First-principles data

| compound | symmetry | system | theory | remark | result |
|---|---|---|---|---|---|
| 2H-MoS2 | P63/mmc | oxygen-vacancy pair (O_{S}–V_{Mo}) | HSE06 | another spin is within 0.1 eV | net magnetic moment of the defect with charge 0 2 μ_B |
| Ru0.75Ag0.25 | P63/mmc | randomly substituted solid solution | r2SCAN | - | mixing enthalpy ΔH_mix 369.8 meV/atom; interaction parameter Ω 1.972 eV per shared site; crystal density 11.9 g/cm3; deviation from Vegard's law, (V − V_Vegard)/V_Vegard -0.4 % |
| wurtzite GaN | P63mc | interstitial K | DD-RSH-CAM | - | ε(1+/0) − Ev 3.60 eV; Ec − ε(1+/0) 0.03 eV |
| Y2MoO6 | P42/mnm | (110) surface plane, O termination above 2 O | r2SCAN | - | vertical relaxation of surface oxygen (negative towards the centre of the slab) -0.02 Å |
| LaV2O6(IO3) | Pbcm | nickel-on-vanadium substitution (Ni_{V}), Wyckoff 4c, x = 0.47, y = 0.25, z = 0 | r2SCAN with HSE06 band edges | - | ε(3+/2+) − Ev 0.07 eV; Ec − ε(3+/2+) 3.88 eV; ε(2+/1+) − Ev 0.84 eV; Ec − ε(2+/1+) 3.11 eV; ε(1+/0) − Ev 1.52 eV; Ec − ε(1+/0) 2.43 eV |
| monoclinic ZrO2 | - | magnesium-vacancy pair (Mg_{Zr}–V_{O}) | HSE06 | the host may rearrange around Mg_Zr–v_O(+2); the host may rearrange around Mg_Zr(+2) | E_bind (Fermi level at the host's own trapped hole's level, isolated defects minus complex) 0.41 eV |
| SrAuAl2 | Cmcm | (001) surface plane, Al termination above SrAu | r2SCAN | - | half the trace of the surface stress tensor (tensile positive) 0.2 N/m |
| CuInSnSe4 | I-4 | (001) surface plane, a half layer of Sn termination above 2 Se, from the bulk band edges | HSE06 | - | conduction band minimum below the vacuum level 4.21 eV |
| ZnAl2O4 spinel | Fd-3m | paired Al-on-Zn and Zn-on-Al antisites, charge: 0 | r2SCAN | - | antisite pair formation energy (nearby sites) 1.03 eV |
| K2GeAs2 | Ibam | - | r2SCAN+rVV10 with HSE06 band edges | - | p-type pinning level above the valence band edge -0.46 eV; EC − EF at the n-type dopability limit -0.40 eV |
| In3BiTe | P21/m | (001) surface, ending in In over Te | r2SCAN+rVV10 | - | E_vac − EF 4.19 eV |
| ordered ZnTe0.5Se0.5 | P3m1 | fluorine-on-tellurium substitution (F_{Te}) | HSE06 | - | ε(1+/1−) − Ev 1.36 eV; Ec − ε(1+/1−) 0.14 eV |
| bixbyite In2O3 | Ia-3 | C on O's site next to Zr on In's site | HSE06 | C_O–Zr_In(+2) has rearranged away from the named sites | metastable ε(3+/2+) − Ev 1.90 eV; metastable Ec − ε(3+/2+) 0.70 eV; metastable ε(2+/1+) − Ev 2.52 eV; metastable Ec − ε(2+/1+) 0.08 eV |
| Cu2MgSiSe3S | Cm | phosphorus-on-silicon substitution (P_{Si}) | r2SCAN with HSE06 band edges | - | number of unpaired electrons (q = +1) 0.00; number of unpaired electrons (q = 0) 1; number of unpaired electrons (q = -1) 0.00 |
| inverse Heusler Fe2NiSi | - | (100) surface plane, FeNi termination above FeSi | r2SCAN | - | E_vac − EF 4.04 eV |
| TbMnSi | P4/nmm | (001) surface plane, Tb termination above Si | r2SCAN | 4f moments left out | local moment on the manganese atoms nearest the surface 3.41 μ_B |
| Ag2MgGeS4 | I-4 | S vacancy | r2SCAN with HSE06 band edges | further charges may be stable | FWHM at 300 K of the luminescence from electron capture by a centre of charge +2 0.46 eV |
| LaCuSn | P63/mmc | paired Cu-on-Sn and Sn-on-Cu antisites, charge: 0 | r2SCAN | - | antisite pair formation energy (nearby sites) 1.27 eV |
| GaAlO3 | R32 | (10-11) surface, ending in O over Al, from the bulk band edges | HSE06 | - | ionization potential (IP) 9.18 eV |
| Ti2AlC MAX phase | P63/mmc | Al migration by the vacancy mechanism, path: the easiest | r2SCAN on a learned potential's paths | - | migration energy ΔEm 0.91 eV |
| VO(OH)2 | C2/c | - | r2SCAN+U+rVV10 | - | μ_V 0.74 μ_B |
| Ni0.75Nb2.25P | I-4 | randomly substituted solid solution | r2SCAN | - | heat of formation -0.59 eV/atom |
| ilmenite-type ZnSnO3 | - | nitrogen-on-oxygen substitution (N_{O}), in the growth regime where the defect forms most readily | r2SCAN with HSE06 band edges | - | defect formation energy ΔHD,q (q = +3, EF = EV) 0.06 eV; defect formation energy ΔHD,q (q = +2, EF = EV) 1.05 eV; defect formation energy ΔHD,q (q = +1, EF = EV) 1.74 eV; defect formation energy ΔHD,q (q = 0, EF = EV) 2.87 eV; defect formation energy ΔHD,q (q = -1, EF = EV) 5.16 eV |
| La3GaO6 | Cmc21 | gallium-on-lanthanum antisite defect (Ga_{La}), 8b position, fractional coordinates 0.19, 0.39, 0.04 | HSE06 | further charges may be stable | ε(2+/0) − Ev 1.45 eV; Ec − ε(2+/0) 4.03 eV; ε(0/2−) − Ev 3.85 eV; Ec − ε(0/2−) 1.63 eV |